AuFe3Si6 in R-3m by DFT-PBE => magnetic moment 0.00 μB per atom
ordered AlTe0.5Se0.5 in R3m by TPSS => electron effective mass 0.38 electron masses
PdFeB2 in Pmc21 by SevenNet-l3i5 (machine-learned potential) (remark: doubtful: it relaxed to a cell whose proportions differ from the given one's by over 8%) => volume 9.7 Å³ per atom
Al5AgMoW in P4/mmm, (100)-plane biaxial strain: +1.2% by DFT-PBEsol => density of states within about 0.2 eV of the Fermi level 0.199 states/eV per atom
ordered PbSnS1.5Se0.5 in Pm by MACE-MPA-0 (machine-learned potential) => volume 27.2 Å³ per atom
SnRuSr2O6 in I4/m, uniaxial [110] strain of -0.75% by MACE-MPA-0 (machine-learned potential) (remark: not the ground state) => volume 13.2 Å³ per atom
Sn2Sb2Se5 in Cm, uniaxial [100] strain of -3% by DFT-r2SCAN => volume 28.3 Å³ per atom
InGa3N3As in P3m1 by GFN1-xTB (tight binding) => shear modulus (Hill average) 30.72 GPa, Young's modulus (Hill average) 81.52 GPa, elastic constant C11 118.7 GPa, elastic constant C12 54.62 GPa, elastic constant C13 53.42 GPa, elastic constant C33 148.1 GPa